Computed values

Calculations on a surface Ru atom (bonded to 9 Ru, and to Mo of the adsorbate; 0.1 Å below the adsorbate-free surface's top heavy atom) beside intact adsorbed MoCl5 on bare (0001)-oriented ruthenium surface (coverage 0.99 per nm²) with RPBE ΔSCF on r2SCAN+rVV10 geometries (remark: its lab check passed, but had no case like this) yield a Ru 3d5/2 core-level binding energy relative to E_F (calibrated against one experimental peak) of 279.75 eV and a ruthenium 3d5/2 core-electron binding energy shift (ΔCEBE) from the same level in the substrate of -0.25 eV.
With RPBE ΔSCF on r2SCAN+rVV10 geometries, we obtain for a surface Ru atom (bonded to 6 Al and 4 Ru, and to N of the adsorbate; 0.1 Å above the adsorbate-free surface's top heavy atom) beside intact adsorbed aniline on clean RuAl(110) surface (coverage 1.00 per nm²) (remark: its lab check passed, but had no case like this; its calibration, in a metal, may not carry over) a Ru 3d5/2 core-level binding energy relative to E_F (calibrated against one experimental peak) of 278.82 eV.